{"compound": "1T-hafnium(IV) selenide", "space_group": "No. 164", "system": "ruthenium-for-hafnium substitution, 11.1% Ru", "method": "rVV10", "remark": "doubtful: the moment doesn't fit the electron count, so bands are partly filled on this k-mesh", "net spin moment of the cell [μB]": 1.654, "largest spin moment on one atom [μB]": 0.852}
{"compound": "tetragonal LaZnPO (100) surface", "space_group": "No. 129", "system": "12.0 Å film", "method": "N12-SX", "calculated band gap [eV]": 1.95, "experiment": "bulk LaZnPO (P4/nmm): band gap = 1.5 eV (approximate)"}